DFT results

r²SCAN+rVV10 predicts that amorphous Ge26Se57S17 (remark: a learned potential made the glass) has a harmonic specific heat at 100 K of 0.227 J g⁻¹ K⁻¹, a harmonic specific heat at 150 K of 0.279 J g⁻¹ K⁻¹, a harmonic specific heat at 200 K of 0.307 J g⁻¹ K⁻¹, a harmonic specific heat at 250 K of 0.324 J g⁻¹ K⁻¹, a harmonic specific heat at 300 K of 0.334 J g⁻¹ K⁻¹ and a harmonic specific heat at 400 K of 0.344 J g⁻¹ K⁻¹.
DFT-r2SCAN predicts that a-W–Si (76 at.% W and 24 at.% Si) (remark: a learned potential made the glass) has a harmonic specific heat at 500 K of 0.165 J g⁻¹ K⁻¹ and a harmonic specific heat at 600 K of 0.167 J g⁻¹ K⁻¹.
r²SCAN+rVV10 gives non-crystalline AlTiZrHfO$_x$ (Al:Ti:Zr:Hf = 29:27:25:19) (remark: a learned potential made the glass) a harmonic specific heat at 500 K of 0.578 J g⁻¹ K⁻¹ and a harmonic specific heat at 600 K of 0.601 J g⁻¹ K⁻¹.
DFT-r2SCAN gives a-NiW (atomic ratio Ni:W = 70:30) (remark: a learned potential made the glass; some cells are partly ordered) a harmonic specific heat at 500 K of 0.252 J g⁻¹ K⁻¹ and a harmonic specific heat at 600 K of 0.254 J g⁻¹ K⁻¹.
r²SCAN+rVV10 predicts that non-crystalline SnAlGaO$_x$ (Sn:Al:Ga = 51:30:19) (remark: a learned potential made the glass) has a harmonic specific heat at 500 K of 0.546 J g⁻¹ K⁻¹ and a harmonic specific heat at 600 K of 0.567 J g⁻¹ K⁻¹.
r²SCAN+rVV10 gives non-crystalline SiC (atomic ratio Si:C = 73:27, ρ = 2.223 g/cm³) (remark: a learned potential made the glass) a harmonic specific heat at 100 K of 0.250 J g⁻¹ K⁻¹, a harmonic specific heat at 150 K of 0.429 J g⁻¹ K⁻¹, a harmonic specific heat at 200 K of 0.571 J g⁻¹ K⁻¹, a harmonic specific heat at 250 K of 0.677 J g⁻¹ K⁻¹, a harmonic specific heat at 300 K of 0.756 J g⁻¹ K⁻¹ and a harmonic specific heat at 400 K of 0.859 J g⁻¹ K⁻¹.
r²SCAN+rVV10 gives non-crystalline silicon zirconium oxide (Si$_{0.61}$Zr$_{0.39}$O$_2$) (remark: a learned potential made the glass) a harmonic specific heat at 500 K of 0.728 J g⁻¹ K⁻¹ and a harmonic specific heat at 600 K of 0.767 J g⁻¹ K⁻¹.
r²SCAN+rVV10 predicts that non-crystalline Ge–Se–S (40 at.% Ge, 26 at.% Se and 34 at.% S) (remark: a learned potential made the glass) has a harmonic specific heat at 500 K of 0.399 J g⁻¹ K⁻¹ and a harmonic specific heat at 600 K of 0.403 J g⁻¹ K⁻¹.
r²SCAN+rVV10 predicts that non-crystalline aluminum zirconium oxide (Zr/(Al+Zr) = 0.24) (remark: a learned potential made the glass) has a harmonic specific heat at 500 K of 0.812 J g⁻¹ K⁻¹ and a harmonic specific heat at 600 K of 0.851 J g⁻¹ K⁻¹.
r²SCAN+rVV10 gives non-crystalline AlSiO$_x$ (Al:Si = 53:47) (remark: a learned potential made the glass) a harmonic specific heat at 100 K of 0.253 J g⁻¹ K⁻¹, a harmonic specific heat at 150 K of 0.414 J g⁻¹ K⁻¹, a harmonic specific heat at 200 K of 0.553 J g⁻¹ K⁻¹, a harmonic specific heat at 250 K of 0.668 J g⁻¹ K⁻¹, a harmonic specific heat at 300 K of 0.763 J g⁻¹ K⁻¹ and a harmonic specific heat at 400 K of 0.902 J g⁻¹ K⁻¹.
r²SCAN+rVV10 gives amorphous Si57N43 at 2.510 g/cm³ (remark: a learned potential made the glass) a harmonic specific heat at 100 K of 0.206 J g⁻¹ K⁻¹, a harmonic specific heat at 150 K of 0.368 J g⁻¹ K⁻¹, a harmonic specific heat at 200 K of 0.508 J g⁻¹ K⁻¹, a harmonic specific heat at 250 K of 0.623 J g⁻¹ K⁻¹, a harmonic specific heat at 300 K of 0.716 J g⁻¹ K⁻¹ and a harmonic specific heat at 400 K of 0.847 J g⁻¹ K⁻¹.
r²SCAN+rVV10 gives non-crystalline Si:H (42 at.% H, ρ = 2.048 g/cm³) (remark: a learned potential made the glass) a harmonic specific heat at 100 K of 0.331 J g⁻¹ K⁻¹, a harmonic specific heat at 150 K of 0.513 J g⁻¹ K⁻¹, a harmonic specific heat at 200 K of 0.673 J g⁻¹ K⁻¹, a harmonic specific heat at 250 K of 0.802 J g⁻¹ K⁻¹, a harmonic specific heat at 300 K of 0.901 J g⁻¹ K⁻¹ and a harmonic specific heat at 400 K of 1.04 J g⁻¹ K⁻¹.
r²SCAN+rVV10 predicts that non-crystalline Hf-Al-La-O-N (cation ratio Hf:Al:La = 90:5:5, N/(N+O) = 0.5) (remark: a learned potential made the glass) has a harmonic specific heat at 500 K of 0.296 J g⁻¹ K⁻¹ and a harmonic specific heat at 600 K of 0.306 J g⁻¹ K⁻¹.
r²SCAN+rVV10 predicts that non-crystalline InGeZnO$_x$ (In:Ge:Zn = 65:22:13) (remark: a learned potential made the glass) has a harmonic specific heat at 100 K of 0.179 J g⁻¹ K⁻¹, a harmonic specific heat at 150 K of 0.259 J g⁻¹ K⁻¹, a harmonic specific heat at 200 K of 0.319 J g⁻¹ K⁻¹, a harmonic specific heat at 250 K of 0.364 J g⁻¹ K⁻¹, a harmonic specific heat at 300 K of 0.396 J g⁻¹ K⁻¹ and a harmonic specific heat at 400 K of 0.438 J g⁻¹ K⁻¹.
DFT-r2SCAN predicts that a-Mo–Ti–Al (61 at.% Mo, 26 at.% Ti and 13 at.% Al) (remark: a learned potential made the glass; some cells are partly ordered) has a harmonic specific heat at 100 K of 0.192 J g⁻¹ K⁻¹, a harmonic specific heat at 150 K of 0.252 J g⁻¹ K⁻¹, a harmonic specific heat at 200 K of 0.283 J g⁻¹ K⁻¹, a harmonic specific heat at 250 K of 0.300 J g⁻¹ K⁻¹, a harmonic specific heat at 300 K of 0.310 J g⁻¹ K⁻¹ and a harmonic specific heat at 400 K of 0.320 J g⁻¹ K⁻¹.
r²SCAN+rVV10 predicts that amorphous Ge22In14S58Se6 (remark: a learned potential made the glass) has a harmonic specific heat at 100 K of 0.245 J g⁻¹ K⁻¹, a harmonic specific heat at 150 K of 0.318 J g⁻¹ K⁻¹, a harmonic specific heat at 200 K of 0.362 J g⁻¹ K⁻¹, a harmonic specific heat at 250 K of 0.388 J g⁻¹ K⁻¹, a harmonic specific heat at 300 K of 0.405 J g⁻¹ K⁻¹ and a harmonic specific heat at 400 K of 0.423 J g⁻¹ K⁻¹.